trigonal Fr3Cl2F (P-3m1); r2SCAN+rVV10; atomic volume 37.9 Å^3/atom
orthorhombic Y5ZnBi2 (Pnma); r2SCAN+rVV10; atomic volume 28.2 Å^3/atom
orthorhombic Hf2ZrPdCu2Al3 (Amm2); DFT-r2SCAN; atomic volume 16.6 Å^3/atom
rhombohedral Sc2Ru3Cu (R-3m); DFT-r2SCAN; atomic volume 15.8 Å^3/atom
tetragonal Sr2Rh3IrSb4 (P-4m2); DFT-r2SCAN; atomic volume 22.1 Å^3/atom
Tl2ZrSe3 (P21/m); r2SCAN+rVV10; atomic volume 27.9 Å^3/atom
triclinic (O2)PbF5 (P-1); r2SCAN+rVV10; atomic volume 15.1 Å^3/atom
hexagonal Cs3Ir2H9 (P63/mmc); DFT-r2SCAN; atomic volume 18.9 Å^3/atom
rhombohedral TlPr(SO4)2 (R-3); DFT-r2SCAN; atomic volume 15.8 Å^3/atom
monoclinic SrCaSn2S4 (P2/m); r2SCAN+rVV10; atomic volume 25.1 Å^3/atom
monoclinic Sc2W4Ge3C3 (C2/c); DFT-r2SCAN; atomic volume 14.0 Å^3/atom
tetragonal Ti4NiRh3 (P4/mmm); DFT-r2SCAN; atomic volume 14.4 Å^3/atom